Computed values

Calculations on CdI2-type GeS2 with r²SCAN+D4 yield a magnetization M of 0.00 μB/atom. Calculations on Sc5Hf2Ta3Os10 (I4/mmm) with DFT-PBEsol yield a magnetization M of 0.00 μB/atom.